Simulation summary

## monoclinic Ca3Bi3As2PSe3 (Cm)
PBEsol results
remark: doubtful
mean electronic dielectric constant ε∞: 15.00
directionally averaged long-wavelength refractive index: 3.873

## rhombohedral Li4SrAs2 (R-3m), S at the As position (S_As), 1 of 14 replaced
TASK results
remark: doubtful
total magnetic moment per cell: 0.250 μ_B
maximum local spin moment: 0.005 μ_B

## hexagonal Ni3In
HISS results
average DOS within approximately ±0.4 eV of the Fermi level: 0.291 states/eV per atom
spin polarization around the Fermi energy: -31.18 %
maximum local spin moment: 0.728 μ_B

## MnFeCo4Pd2Ni8 (Fmmm)
r2SCAN results
average DOS within approximately ±0.4 eV of the Fermi level: 0.821 states/eV per atom
spin polarization around the Fermi energy: -64.73 %
maximum local spin moment: 3.421 μ_B

## monoclinic InSbSe (Pm), ultrathin sheet, 1L
HSE06+D3 results
theoretical Eg: 2.0 eV

## tetragonal Ag12Zn3Ga (P4/mmm), neutral Ag-on-Zn antisite (Ag_Zn) (site 1 of 2), 32 atoms/cell
r2SCAN results
average DOS within approximately ±0.4 eV of the Fermi level: 0.260 states/eV per atom

## hexagonal CoNiCu2 (P-6m2), (11-20) facet, 4.9 Å thick layer
HISS results
work function: 4.3 eV

## orthorhombic ordered RbAuSe0.5Te0.5 (Amm2), (0 1 0) facet, 7.0 Å thick layer
LDA results
remark: doubtful: the cells may differ in a second way, such as a distortion that only some of them made, so their differences needn't come from the stated change
E_vac − E_CBM: 3.0 eV

## Ga7AlTe4Se4 (P3m1), Pb substituting for Ga (site 5 of 7), 1 in 21
LDA results
remark: doubtful: it includes the strain energy of another functional's geometry
substitutional energy: 1.4 eV

## orthorhombic TiMoGe4 (F222), (1 1 0) facet, 8.5 Å thick layer
HSEsol results
E_vac − E_CBM: 4.2 eV

## orthorhombic MgPd2Au5 (Pbam), neutral Pd vacancy (V_Pd), 32 atoms/cell
PBEsol results
average DOS within approximately ±0.4 eV of the Fermi level: 0.302 states/eV per atom

## Ir4As4Te3Se (R3)
MACE-MPA-0 (machine-learned potential) results
polycrystalline shear modulus in the Voigt-Reuss-Hill approximation: 80.18 GPa
E_VRH: 201.3 GPa
maximum phonon frequency at Γ (simulation cell): 239.5 1/cm
mixing energy relative to IrAsTe and IrAsSe in the P213 structure: 12.88 meV/atom
Poisson's ratio (Voigt–Reuss–Hill average): 0.255
longitudinal wave speed cL in a polycrystal: 4.781 km/s